Computed values

* Mo₂GeSi₃ in Amm2: DFT-r2SCAN (remark: doubtful) density of states within about 0.2 eV of the Fermi energy 0.076 states/eV per atom
* AuAl₂ in P3̄m1: AM05 density of states within about 0.2 eV of the Fermi energy 0.253 states/eV per atom
* CuGaO₂ in R3̄m, lattice parameters set to CuInO₂ values: DFT-PBEsol density of states within about 0.2 eV of the Fermi energy 0.276 states/eV per atom, Fermi-surface average of v_F 1.200 10⁵ m/s, elastic constant C11 50.00 GPa, elastic constant C12 41.72 GPa, elastic constant C13 26.53 GPa, elastic constant C33 250.1 GPa
* Zr₄Al₃ in P6/mmm: DFT-r2SCAN density of states within about 0.2 eV of the Fermi energy 0.454 states/eV per atom
* MoP in P-6m2, -1.2% biaxial strain in the (0001) plane: DFT-r2SCAN density of states within about 0.2 eV of the Fermi energy 0.338 states/eV per atom, Fermi-surface average of v_F 6.923 10⁵ m/s
* inverse Heusler Cr₂CoAl: PW91 (remark: doubtful) density of states within about 0.2 eV of the Fermi energy 0.842 states/eV per atom, Fermi-surface average of v_F 1.617 10⁵ m/s
* TiMo in Cmmm: DFT-r2SCAN density of states within about 0.2 eV of the Fermi energy 1.144 states/eV per atom, Fermi-surface average of v_F 4.520 10⁵ m/s
* YCl in Pm3̄m: rev-vdW-DF2 density of states within about 0.2 eV of the Fermi energy 0.445 states/eV per atom, Fermi-surface average of v_F 7.396 10⁵ m/s, total energy with respect to the R3̄m structure 443.0 meV atom⁻¹
* Pd₂Co₂GeSi in P6̄m2: DFT-PBE (remark: not the ground state) density of states within about 0.2 eV of the Fermi energy 0.729 states/eV per atom, spin polarization near the Fermi level -36.85 %, largest local spin magnetic moment μ_spin 1.201 μB
* MnP-type PdSi in Pnma, +2.4% equibiaxial strain in (010): DFT-r2SCAN density of states within about 0.2 eV of the Fermi energy 0.260 states/eV per atom
* hcp Cd, under 4 GPa: DFT-PBEsol density of states within about 0.2 eV of the Fermi energy 0.200 states/eV per atom, Fermi-surface average of v_F 14.49 10⁵ m/s, ħω_p (directional average) 8.189 eV, basal-plane Drude plasma energy ħω_p 7.699 eV, intraband plasma frequency ω_p (E ∥ c) 9.089 eV, direction-averaged ρλ 11.62 10⁻¹⁶ Ω m²
* Au₄In₃Sn in Pmm2: r²SCAN+rVV10 density of states within about 0.2 eV of the Fermi energy 0.290 states/eV per atom
* EuO in Fm3̄m: DFT (LDA) (remark: doubtful) density of states within about 0.2 eV of the Fermi energy 0.756 states/eV per atom, spin polarization near the Fermi level 82.18 %
* CuGaSe₂ in Pmn2₁, (100) biaxial strain, ε_∥ = +2%, ε_⊥ = 0: DFT-PBEsol density of states within about 0.2 eV of the Fermi energy 0.059 states/eV per atom, E_strain 7.925 meV atom⁻¹, mean in-plane stress σ_∥ (positive = tensile) 2.654 GPa
* MoIr₉ in P6̄m2: rev-vdW-DF2 density of states within about 0.2 eV of the Fermi energy 1.071 states/eV per atom
* TiVO₄ in I4̄m2, under 8 GPa: DFT (LDA) density of states within about 0.2 eV of the Fermi energy 0.479 states/eV per atom, spin polarization near the Fermi level 77.21 %, largest local spin magnetic moment μ_spin 0.718 μB
* rock salt ScSe: r²SCAN+SOC density of states within about 0.2 eV of the Fermi energy 0.602 states/eV per atom, Fermi-surface average of v_F 6.602 10⁵ m/s
* Ni3Cu3Sn2 in Pm, +1.5% biaxial strain in the (001) plane: optB88-vdW density of states within about 0.2 eV of the Fermi energy 0.529 states/eV per atom
* TaNbN2 in P3m1: revPBE density of states within about 0.2 eV of the Fermi energy 0.255 states/eV per atom, Fermi-surface average of v_F 3.269 10⁵ m/s
* Hf₂Zr₂C₃N in R3m, uniaxially strained by +1.5% along [0001]: DFT-PBEsol density of states within about 0.2 eV of the Fermi energy 0.164 states/eV per atom
* half-Heusler MgPtSb in F4̄3m: DFT (LDA) density of states within about 0.2 eV of the Fermi energy 0.411 states/eV per atom, Fermi-surface average of v_F 8.088 10⁵ m/s
* CdI2-type PdTe₂, +3.6% equibiaxial strain in (0001): DFT-PBE density of states within about 0.2 eV of the Fermi energy 0.495 states/eV per atom, Fermi-surface average of v_F 6.005 10⁵ m/s, E_strain 22.67 meV atom⁻¹, mean in-plane stress σ_∥ (positive = tensile) 3.754 GPa
* rock salt TaN: DFT-PBEsol density of states within about 0.2 eV of the Fermi energy 0.365 states/eV per atom, Fermi-surface average of v_F 10.38 10⁵ m/s
* Cu₃PSb in Pmm2, lattice parameters set to Cu₃PAs values: SCAN density of states within about 0.2 eV of the Fermi energy 0.427 states/eV per atom